Calculated properties

compound & symmetry & system & method & remark & work function Φ [eV] & measured \\
\hline
δ′-Ti2N & I41/amd & (100) surface, 4.1 Å film & AM05 & - & 2.84 & - \\
pyrite-type PtP2 & Pa-3 & (001) surface, 8.5 Å film & RPBE & - & 5.11 & - \\
Sn2Ge2H & - & sheet, with Br for the outermost H & rVV10 & - & 5.73 & - \\
tetragonal CuO$_2$Sn & P4mm & 2D slab, number of layers: 3 & r2SCAN+D3(BJ) & doubtful & 4.99 & - \\
hexagonal BeSiZr & P6$_3$/mmc & (11-20)-oriented surface, film thickness 3.7 Å & GGA-PBEsol & - & 4.26 & - \\
rhombohedral CoFe & R-3m & (11-20)-oriented surface, film thickness 5.1 Å & GGA-PBE & - & 4.17 & - \\
hexagonal MnZn$_3$ & P6$_3$/mmc & (0001)-oriented surface, film thickness 6.5 Å & vdW-DF & - & 4.07 & - \\
rhombohedral ordered Sn$_{0.5}$Ge$_{0.5}$ & R-3m & (0001)-oriented surface, 21.5-Å-thick slab passivated with hydrogen & r²SCAN & - & 4.61 & - \\
tetragonal AlCoRuTa & P4mm & (110)-oriented surface, film thickness 4.4 Å & revPBE & - & 4.53 & - \\
orthorhombic Cu$_5$Ni & Cmmm & (010)-oriented surface, film thickness 15.9 Å & optB88-vdW & - & 4.74 & - \\
monoclinic HfSe$_2$SnTe$_2$ & Pm & 2D slab, number of layers: 2 & LDA & doubtful & 5.64 & - \\
rocksalt indium nitride & - & (001)-oriented surface, film thickness 9.3 Å & revPBE+D3(BJ) & - & 4.10 & - \\
TaWMo & I4mm & (110) surface, 4.5 Å film & GGA-PBEsol & - & 4.60 & - \\
orthorhombic platinum silicide & - & (001)-oriented surface, film thickness 11.8 Å & rev-vdW-DF2 & - & 4.91 & PtSi (Pnma): work function = 4.97 eV \\
Ge$_2$S$_5$Sc$_2$ & - & hafnium on the scandium site in a sheet, 25% Hf doping & GGA-PBEsol & doubtful & 5.03 & - \\
TaSi2C3 & P3m1 & (11-20) surface, 4.7 Å film & GGA-PBEsol & - & 4.62 & - \\